{"compound": "trigonal HfTaGaC", "space_group": "P3̄m1, no. 164", "system": "biaxially strained by -1% in the (112̄0) plane", "method": "rev-vdW-DF2", "density of states within about 0.2 eV of the Fermi energy [states/eV per atom]": 0.288}
{"compound": "tetragonal In₂AlNSb₂", "space_group": "I4̄m2, no. 119", "method": "HSE06", "density of states within about 0.2 eV of the Fermi energy [states/eV per atom]": 0.087}
{"compound": "orthorhombic HfV₃N₂", "space_group": "Amm2, no. 38", "system": "at the lattice parameters of HfZr₃N₂", "method": "PBEsol", "density of states within about 0.2 eV of the Fermi energy [states/eV per atom]": 1.055, "near-E_F spin polarization [%]": 3.66, "maximum local spin moment [μB]": 0.935}
{"compound": "Au4TeSe5", "space_group": "I4/m", "system": "on the lattice of Ag4TeSe5", "method": "optB88-vdW", "density of states within about 0.2 eV of the Fermi energy [states/eV per atom]": 0.433}